crystal & symmetry & case & functional & V/N [Å^3/atom] \\
\hline
ScGe2SbTe5 & P3m1 & +2% biaxial strain in the (0001) plane & rev-vdW-DF2 & 29.8 \\
HfTi4C2N3 & R3m & -1% biaxial strain in the (0001) plane & PET-OMat-S (machine-learned potential) & 10.2 \\
cobalt vanadium ruthenium oxide CoV2RuO6 & R3 & +1% biaxial strain in the (0001) plane & PBEsol & 9.4 \\
ordered W0.75Mo0.25S3 & P4mm & - & PET-MAD-S 1.6 (machine-learned potential) & 28.2 \\